When L12 Pt3V(111) (8.9 Å film) is calculated with PBE, the density of states N(E) averaged over approximately EF ± 0.2 eV is 1.152 states/eV per atom, the spin polarisation near the Fermi level is 59.20 % and the maximum local spin moment is 1.115 Bohr magnetons.

When Cd (Cmcm) is calculated with PBEsol, the density of states N(E) averaged over approximately EF ± 0.4 eV is 0.261 states/eV per atom, the direction-averaged Drude plasma frequency is 7.990 eV and the direction-averaged resistivity scaling figure of merit (ρ0λ) is 12.02 10⁻¹⁶ Ω m².

When an atomically thin sheet of Ga2SeTe (P3m1) (1 layer) is calculated with PBE+D3 (remark: doubtful), the electron affinity (EA) is 4.24 eV.

We ran PBE on the (100) surface of ZnSiO3 (C2/m) (17.8 Å film) and found that its electron affinity (EA) is 4.95 eV.

When a neutral tungsten-site vacancy (VW) in C11b tungsten disilicide (27-atom cell, W-rich) is calculated with MACE-MPA-0 (machine-learned potential), the E_form is 2.99 eV.

When an atomically thin sheet of PdZrWS6 (palladium zirconium tungsten sulfide) (Cm) (1 layer) is calculated with WC (remark: doubtful), the workfunction is 6.02 eV.

We ran rSCAN on alpha-lithium aluminate(11-20) (R-3m) (9.8 Å film) and found that its electron affinity (EA) is 2.02 eV.

When a neutral lanthanum-site vacancy (VLa) in LaBiAl2O6 (lanthanum bismuth aluminum oxide) (I-42m) (40-atom cell, from the pure elements) is calculated with MACE-MPA-0 (machine-learned potential), the E_form is 10.54 eV.

When a neutral carbon-site vacancy (v_{C}) (next to 1 Mo, 2 Ta and 3 V) in V2TaMoC4 (vanadium tantalum molybdenum carbide) (C2/m) (32-atom cell) is calculated with PBEsol, the mean outward relaxation of the nearest neighbours around the defect is 0.107 Å and the largest host-atom relaxation distance is 0.182 Å.

When W3CrMo2N6 (tungsten chromium molybdenum nitride) (R3) is calculated with PET-OMat-S (machine-learned potential), the cell volume per atom is 9.8 A^3/atom.

We ran PBEsol on intermetallic Ti2Ga(10-10) (P63/mmc) (7.7 Å film) and found that its nearest-neighbor distance averaged over all atoms is 2.571 Å, its height difference between the highest and lowest nuclei in the film is 6.460 Å and its minimum nearest-neighbour distance is 2.545 Å.

When a (010)-oriented surface of BaCuF4 (barium copper fluoride) (Cmc21) (7.1 Å film) is calculated with PBEsol (remark: doubtful), the total magnetic moment per atom is 0.13 μB/atom.

When S3Se2Ta2Te3W2 (P3m1) is calculated with rVV10, the formation enthalpy is -0.50 eV per atom.

We ran PET-OMat-S+D3(BJ) (machine-learned potential) on intermetallic LiBaBi (P-62m) and found that its cell volume per atom is 32.7 A^3/atom.

We ran PBE on a neutral lithium-site vacancy (VLi) in LiAg3O2 (lithium silver oxide) (Ibam) (24-atom cell) (remark: doubtful) and found that its total magnetic moment per cell is 0.158 Bohr magnetons and its maximum local spin moment is 0.011 Bohr magnetons.

We ran PBEsol on intermetallic Nb2W3(010) (Fmmm) (6.8 Å film) and found that its density of states N(E) averaged over approximately EF ± 0.2 eV is 1.004 states/eV per atom.